Computed values

Compound & Case & Theory & Remark & Result \\
\hline
a C dangling bond (backed by three Si) with added H near the interface of SiO2 on 4H-SiC(11-20) & 0.9 Å into the 4H-SiC from interface 1 & r2SCAN meta-GGA & one site in one model; a lower structure may be missing; the same calculation in HSE06 missed its lab check & binding energy E$_{b}$ referenced to an isolated H atom, positive for a bound state, with the defect charge unchanged at 0 4.41 eV; binding energy relative to an isolated H atom (positive if bound) with the Fermi level at the 4H-SiC valence band maximum 4.41 eV; hydrogen binding energy referenced to the isolated atom (Fermi energy at the center of the 4H-SiC bandgap, positive if favorable) 4.41 eV; H binding energy relative to the gas-phase atom (positive when bound, electron chemical potential at the 4H-SiC CBM) 3.30 eV \\
Si on Zn's site with added H near the interface of amorphous Al2O3 on amorphous InGaZn4O7 & 2.6 Å into the amorphous InGaZn4O7 from interface 1 & HISS & one site in one model; includes a wider rearrangement of the stack; not checked against measurements & H binding energy with E$_{F}$ at the valence band edge of a-InGaZn$_{4}$O$_{7}$ (free-atom reference, positive = bound) 5.13 eV; binding energy of H relative to a free H atom (positive if bound), Fermi level at midgap of amorphous InGaZn$_{4}$O$_{7}$ 3.43 eV \\
V_O–H complex near the a-SiO$_{2}$/a-InGaZnO$_{4}$ interface, model 2 & z = 3.4 Å into amorphous InGaZnO$_{4}$, with z = 0 at interface 2 & HSE06 hybrid DFT & one site in one model; includes a wider rearrangement of the stack; a lower structure may be missing; the passivant doesn't stay bonded at the defect; its depth differs with its charge; not checked against measurements & H binding energy with E$_{F}$ at the valence band edge of a-InGaZnO$_{4}$ (free-atom reference, positive = bound) 5.55 eV; binding energy of H relative to a free H atom (positive if bound), Fermi level at midgap of amorphous InGaZnO$_{4}$ 4.24 eV \\
near-interfacial V_O defect with one H atom added, a-Al$_{2}$O$_{3}$ on a-InGa$_{3}$Zn$_{2}$O$_{8}$ & z = 0.7 Å into amorphous Al$_{2}$O$_{3}$, with z = 0 at interface 1 & r2SCAN meta-GGA & one site in one model; a lower structure may be missing; the passivant doesn't stay bonded at the defect; includes a wider rearrangement of the stack; not checked against measurements & H binding energy with E$_{F}$ at the valence band edge of a-InGa$_{3}$Zn$_{2}$O$_{8}$ (free-atom reference, positive = bound) 5.09 eV; binding energy of H relative to a free H atom (positive if bound), Fermi level at midgap of amorphous InGa$_{3}$Zn$_{2}$O$_{8}$ 4.23 eV; E$_{b}$(H) at E$_{F}$ = E$_{C}$ of a-InGa$_{3}$Zn$_{2}$O$_{8}$ (vs. free H atom, E$_{b}$ > 0 means bound) 3.38 eV \\
an O vacancy with added H near the interface of amorphous HfO2 on amorphous InGaZnO4 & 1.1 Å into the amorphous HfO2 from interface 1 & HSE06 hybrid DFT & one site in one model; a nearby site is lower; a lower state of another sort isn't counted; a lower structure may be missing; the passivant doesn't stay bonded at the defect; its depth differs with its charge; not checked against measurements & binding energy E$_{b}$ referenced to an isolated H atom, positive for a bound state, with the defect charge unchanged at +2 2.50 eV \\
near-interfacial O-DB (backed by 2 Hf, H added) in the amorphous HfO$_{2}$/1L-WSe$_{2}$ stack & z = 1.0 Å into amorphous HfO$_{2}$, with z = 0 at interface 2 & HISS & one site in one model; a lower structure may be missing; not checked against measurements & binding energy (positive if bound) relative to a free H atom (Fermi level at the VBM of monolayer WSe2) 4.12 eV; binding energy (positive if bound) relative to a free H atom (Fermi level at mid-gap of monolayer WSe2) 3.21 eV; binding energy (positive if bound) relative to a free H atom (Fermi level at the CBM of monolayer WSe2) 2.30 eV \\
an O vacancy with added H near the interface of HfO2 on Si(001) & 0.3 Å into the amorphous HfO2 from interface 1, the upper (001) face of Si against HfO2 & HSE06 hybrid DFT & one site in one model; the passivant doesn't stay bonded at the defect; its depth differs with its charge; not checked against measurements & binding energy E$_{b}$ referenced to an isolated H atom, positive for a bound state, with the defect charge unchanged at +1 3.68 eV \\
near-interfacial V_O defect with one H atom added, a-HfO$_{2}$ on a-InGaZn$_{4}$O$_{7}$ & z = 0.6 Å into amorphous InGaZn$_{4}$O$_{7}$, with z = 0 at interface 1 & r2SCAN meta-GGA & one site in one model; not checked against measurements & binding energy E$_{b}$ referenced to an isolated H atom, positive for a bound state, with the defect charge unchanged at +1 3.38 eV \\
N_O + H near the interface of amorphous HfO$_{2}$ on amorphous InGa$_{3}$Zn$_{2}$O$_{8}$ & z = 6.4 Å into amorphous InGa$_{3}$Zn$_{2}$O$_{8}$, with z = 0 at interface 1 & r2SCAN meta-GGA & one site in one model; includes a wider rearrangement of the stack; its depth differs with its charge; not checked against measurements & H binding energy with E$_{F}$ at the valence band edge of a-InGa$_{3}$Zn$_{2}$O$_{8}$ (free-atom reference, positive = bound) 4.48 eV \\
W_In + H near the interface of amorphous HfO$_{2}$ on amorphous In$_{3}$GaZn$_{2}$O$_{8}$ & z = 3.0 Å into amorphous In$_{3}$GaZn$_{2}$O$_{8}$, with z = 0 at interface 1 & r2SCAN meta-GGA & one site in one model; not checked against measurements & binding energy E$_{b}$ referenced to an isolated H atom, positive for a bound state, with the defect charge unchanged at +2 2.15 eV \\
a Si dangling bond (backed by three O) with added H near the interface of nitrided SiO2 on Si(110) & 6.1 Å into the amorphous SiO2 from interface 1 & HISS & one site in one model; a lower structure may be missing; the same calculation in HSE06 missed its lab check & binding energy E$_{b}$ referenced to an isolated H atom, positive for a bound state, with the defect charge unchanged at 0 4.29 eV; binding energy E$_{b}$ with respect to a free H atom (E$_{F}$ at the Si VBM, E$_{b}$ > 0 if bound) 3.70 eV; BE relative to gas-phase atomic H (E$_{F}$ = (E$_{C}$ + E$_{V}$)/2 of Si, positive = favorable binding) 4.29 eV; energy gained on binding a free hydrogen atom when the Fermi level lies at the conduction band minimum of silicon 4.29 eV \\
Mg on Ga's site with added H near the interface of amorphous Al2O3 on amorphous InGaZnO4 & 2.3 Å into the amorphous InGaZnO4 from interface 1 & r2SCAN meta-GGA & one site in one model; not checked against measurements & binding energy E$_{b}$ referenced to an isolated H atom, positive for a bound state, with the defect charge unchanged at 0 5.14 eV; binding energy of H relative to a free H atom (positive if bound), Fermi level at midgap of amorphous InGaZnO$_{4}$ 4.66 eV; E$_{b}$(H) at E$_{F}$ = E$_{C}$ of a-InGaZnO$_{4}$ (vs. free H atom, E$_{b}$ > 0 means bound) 3.90 eV \\
Ga dangling bond (backed by two Sb and one O) with added H near the interface of Al2O3 on Ga-terminated GaSb(001) & 0.0 Å into the GaSb from interface 1, its upper cation-terminated (001) face against Al$_{2}$O$_{3}$ & HSE06 hybrid DFT & one site in one model; a lower structure may be missing; not checked against measurements & binding energy E$_{b}$ referenced to an isolated H atom, positive for a bound state, with the defect charge unchanged at 0 2.90 eV; binding energy with respect to free atomic hydrogen (positive if favorable) for a Fermi level at the GaSb valence band edge 2.45 eV; BE w.r.t. free H atom (positive = bound, midgap E$_{F}$ in GaSb) 2.73 eV; binding energy with respect to free atomic hydrogen for a Fermi level at the GaSb conduction-band edge (positive means favourable) 2.63 eV \\
N dangling bond (backed by three Al) with added H near the interface of Al2O3 on Al0.25Ga0.75N(0001) & interface 2 (Al$_{2}$O$_{3}$ on N-polar Al$_{0.25}$Ga$_{0.75}$N(000$\bar{1}$)), 1.3 Å into the Al$_{0.25}$Ga$_{0.75}$N & r2SCAN meta-GGA & one site in one model; a lower structure may be missing; not checked against measurements & binding energy E$_{b}$ referenced to an isolated H atom, positive for a bound state, with the defect charge unchanged at 0 4.78 eV; binding energy with respect to free atomic hydrogen (positive if favorable) for a Fermi level at the Al$_{0.25}$Ga$_{0.75}$N valence band edge 4.62 eV; BE w.r.t. free H atom (positive = bound, midgap E$_{F}$ in Al$_{0.25}$Ga$_{0.75}$N) 4.31 eV; binding energy with respect to free atomic hydrogen for a Fermi level at the Al$_{0.25}$Ga$_{0.75}$N conduction-band edge (positive means favourable) 2.87 eV \\
near-interfacial V_O defect with one H atom added, a-Al$_{2}$O$_{3}$ on a-In$_{3}$GaZn$_{2}$O$_{8}$ & z = 6.7 Å into amorphous In$_{3}$GaZn$_{2}$O$_{8}$, with z = 0 at interface 2 & HSE06 hybrid DFT & one site in one model; the defect moves or rebonds away from this site; a lower structure may be missing; the passivant doesn't stay bonded at the defect; includes a wider rearrangement of the stack; not checked against measurements & H binding energy with E$_{F}$ at the valence band edge of a-In$_{3}$GaZn$_{2}$O$_{8}$ (free-atom reference, positive = bound) 4.90 eV; binding energy of H relative to a free H atom (positive if bound), Fermi level at midgap of amorphous In$_{3}$GaZn$_{2}$O$_{8}$ 3.77 eV; E$_{b}$(H) at E$_{F}$ = E$_{C}$ of a-In$_{3}$GaZn$_{2}$O$_{8}$ (vs. free H atom, E$_{b}$ > 0 means bound) 2.64 eV \\
N on Si's site with added H near the interface of Al2O3 on Si(001) & 3.5 Å into the Si from interface 1, the upper (001) face of Si against Al2O3 & HISS & one site in one model; not checked against measurements & binding energy E$_{b}$ referenced to an isolated H atom, positive for a bound state, with the defect charge unchanged at -1 2.41 eV \\
a Ge dangling bond (backed by three Si) with added H near the interface of SiO2 on relaxed Si0.75Ge0.25(001) & 0.6 Å into the Si0.75Ge0.25 from interface 2 & r2SCAN meta-GGA & one site in one model; a lower structure may be missing; the same calculation in HSE06 missed its lab check & binding energy E$_{b}$ referenced to an isolated H atom, positive for a bound state, with the defect charge unchanged at 0 3.32 eV; binding energy with respect to free atomic hydrogen (positive if favorable) for a Fermi level at the Si$_{0.75}$Ge$_{0.25}$ valence band edge 3.32 eV; BE w.r.t. free H atom (positive = bound, midgap E$_{F}$ in Si$_{0.75}$Ge$_{0.25}$) 3.05 eV; binding energy with respect to free atomic hydrogen for a Fermi level at the Si$_{0.75}$Ge$_{0.25}$ conduction-band edge (positive means favourable) 2.72 eV \\
Ge_In + H near the interface of amorphous HfO$_{2}$ on amorphous In$_{2}$O$_{3}$ & z = 3.1 Å into amorphous In$_{2}$O$_{3}$, with z = 0 at interface 1 & HSE06 hybrid DFT & one site in one model; includes a wider rearrangement of the stack; not checked against measurements & H binding energy with E$_{F}$ at the valence band edge of a-In$_{2}$O$_{3}$ (free-atom reference, positive = bound) 5.55 eV; binding energy of H relative to a free H atom (positive if bound), Fermi level at midgap of amorphous In$_{2}$O$_{3}$ 4.53 eV; E$_{b}$(H) at E$_{F}$ = E$_{C}$ of a-In$_{2}$O$_{3}$ (vs. free H atom, E$_{b}$ > 0 means bound) 3.50 eV \\
H-decorated W_In defect in the near-interface region of a-Al$_{2}$O$_{3}$ on bixbyite In$_{2}$O$_{3}$(001) & 6.6 Å away from interface 1, within the bixbyite In$_{2}$O$_{3}$ & HSE06 hybrid DFT & one site in one model; the passivant doesn't stay bonded at the defect; not checked against measurements & binding energy E$_{b}$ referenced to an isolated H atom, positive for a bound state, with the defect charge unchanged at +3 2.30 eV; binding energy E$_{b}$ referenced to an isolated H atom, positive for a bound state, with the defect charge unchanged at +2 1.58 eV; H binding energy E$_{b}$ (free-atom reference, positive if bound, E$_{F}$ at the bixbyite In$_{2}$O$_{3}$ CBM) 2.27 eV \\
a Si dangling bond (backed by two O and one Ge) with added H near the interface of SiO2 on Ge(001) & 1.1 Å into the amorphous SiO2 from interface 2 & HISS & one site in one model; a lower structure may be missing; the same calculation in HSE06 missed its lab check & binding energy E$_{b}$ with respect to a free H atom (E$_{F}$ at the Ge VBM, E$_{b}$ > 0 if bound) 2.52 eV; BE relative to gas-phase atomic H (E$_{F}$ = (E$_{C}$ + E$_{V}$)/2 of Ge, positive = favorable binding) 2.99 eV; energy gained on binding a free hydrogen atom when the Fermi level lies at the conduction band minimum of germanium 3.45 eV \\